Calculated properties

rev-vdW-DF2 gives IrH(PF3)* dissociation to Ir(PF3)* + H* on the IrAl(110) surface exposing both Al and Ir a Ir-H distance in the transition state (breaking bond) of 2.75 Å, a magnitude of the transition state's imaginary frequency (rigid slab) of 419 cm-1, a net Bader charge on the adsorbate in the transition state of -1.20 e and a zero-point correction to the forward barrier of -0.07 eV.